Calculated properties

compound, space group, method, result
triclinic Ir7CuLa16O48, P-1, r2SCANh, density 6.98 g/cm³; E_compound − E_competing phases 38 meV per atom
Li2Ni4O5, P-3m1, r2SCAN+U+rVV10, elastic shear modulus 101 GPa; modulus of elasticity 253 GPa
Zn2PtO4, P4122, r2SCAN meta-GGA, V/N 11 Å³ per atom
orthorhombic Cu3Bi2LuO3Se3, Pmmn, r2SCAN meta-GGA, K_0 90 GPa
(001) tetragonal CuLiNaRbTe2 surface, P-4m2, r2SCAN+rVV10, IE (semilocal DFT) 1.49 eV; CBM depth below vacuum (semi-local functional) -0.07 eV
orthorhombic BaSi4O9, Ama2, HSE06 hybrid DFT, calculated minimum direct energy gap 6.79 eV
(0001) rhombohedral Ta4GeC3 surface, R-3m, r2SCAN meta-GGA, electron work function 5.2 eV
triclinic sodium tetratitanate, P-1, r2SCAN+rVV10, elastic shear modulus 46 GPa; modulus of elasticity 120 GPa
rhombohedral BiSn, R3m, r2SCAN+rVV10, elastic shear modulus 15 GPa; modulus of elasticity 38 GPa
Ti2GeSi3, Amm2, r2SCAN meta-GGA, density 4.77 g/cm³; E_compound − E_competing phases 48 meV per atom; cohesive energy E_c 5.02 eV atom⁻¹; N(E_F) 0.24 per eV per atom
(101) orthorhombic AlGaCuAgS4 surface, P2221, r2SCAN+rVV10, E_surf 0.7 J/m^2
NaZr6C2, R-3m, r2SCAN meta-GGA, density 5.38 g/cm³; E_compound − E_competing phases 66 meV per atom; cohesive energy E_c 6.03 eV atom⁻¹; N(E_F) 0.47 per eV per atom
orthorhombic SnSr3F2, Cmcm, r2SCAN+rVV10, ΔH_f -2.5 eV atom⁻¹
Mg2NCl, R-3m, r2SCAN meta-GGA, K_0 89 GPa
MoO3, P212121, r2SCAN meta-GGA, K_0 43 GPa
orthorhombic Ti3Cu2La2SrBa2O15, Pma2, r2SCAN+U, V/N 12 Å³ per atom